formula; space group; system; functional; remark; magnetic moment [μB per atom]
trigonal NiPd; P3m1, trigonal; -; WC; -; 0.5
tetragonal Au2Ti(101) slab; I4/mmm, tetragonal; 6.3-Å-thick slab; DFT-HSE06; -; 0.4
monoclinic AgIn2MnSSe3; Cm, monoclinic; -; DFT-PBEsol; -; 0.5
Cd2MgS3; -; (10-10) slab, ~10 Å slab cut parallel to {211} of the cubic parent structure, with Mn occupying the outermost Cd sites; DFT-HSE06; -; 0.6
Fe5Si; P-3m1; -; r2SCAN+SOC; -; 1.9
orthorhombic Co2Sn3V; Cmmm, orthorhombic; -; DFT-PBEsol; -; 0.3
Ni3In; P63/mmc; -; AM05; -; 0.1
orthorhombic MnPt6Zn5; Cmmm, orthorhombic; -; DFT-r2SCAN; not the ground state; 0.4
cubic Co2MnZn; Fm-3m, cubic; -; DFT-PBEsol; -; 0.8
rhombohedral Co3PtRh; R3m, rhombohedral; -; r2SCAN+rVV10; -; 1.4
B2Gd; -; (11-20) slab, with a thickness of about 8 Å; DFT-PBEsol; -; 2.4
hexagonal CuGaU(11-20) slab; P6_3/mmc, hexagonal; 4.6-Å-thick slab; DFT-PBEsol; -; 1.0
TiMn2Pt3; Cmmm; -; DFT-r2SCAN; "not the ground state; doubtful"; 1.3
LaCr2P2; I4/mmm; (101) surface, 7.1 Å film; DFT-HSE06; -; 1.3
rhombohedral O7PV3; R3m, rhombohedral; -; r2SCAN+D3(BJ)-ATM; -; 0.5
CoNi3Pt3; -; (010) slab, ≈7-Å-thick layer with the outermost Pt substituted by Ru, indices in the ordered crystal's lattice basis; DFT-PBEsol; -; 0.8
trigonal F6Mn2Sn(11-20) slab; P-31m, trigonal; 5.5-Å-thick slab; HSE03; -; 1.1
monoclinic NiPd2; C2/m, monoclinic; -; DFT (LDA); -; 0.5
orthorhombic Cl3FRb2V(100) slab; Immm, orthorhombic; 6.3-Å-thick slab; AM05; not the ground state; 0.4
monoclinic CuMnSrTe3(010) slab; P2_1/m, monoclinic; 4.1-Å-thick slab; DFT-PBEsol; -; 0.7
Y6FeSn2; P-62m; -; DFT-HSE06; -; 0.1
AgTi4Zn; -; (110) slab, roughly 8 Å in thickness, outermost Ag sites occupied by Cu; DFT-PBEsol; -; 0.3
tetragonal Co2Cu2Ni(110) slab; I4mm, tetragonal; 3.5-Å-thick slab; DFT-PBEsol; -; 0.9
orthorhombic Ag3Co2Cu4In; Amm2, orthorhombic; -; TM; -; 0.3
orthorhombic Al3Ga4InMn4; Imm2, orthorhombic; -; DFT-r2SCAN; -; 0.7
monoclinic Mn2S4Ti; C2/m, monoclinic; -; DFT-r2SCAN; -; 1.4
rhombohedral Fe4Mn3(11-20) slab; R3m, rhombohedral; 6.1-Å-thick slab; DFT-r2SCAN; not the ground state; 3.4
monoclinic AlFeNi4; C2/m, monoclinic; -; DFT-r2SCAN; -; 0.7
hexagonal CrIr5(10-10) slab; P-62m, hexagonal; 8.1-Å-thick slab; DFT-PBEsol; -; 0.1
monoclinic F6NaOs; C2, monoclinic; -; DFT-PBEsol; -; 0.4
tetragonal CuGa3Nd2Zn4; P-4m2, tetragonal; -; DFT-PBEsol; -; 0.7
tetragonal AlMn2Si; P4/mmm, tetragonal; -; DFT-HSE06; -; 0.7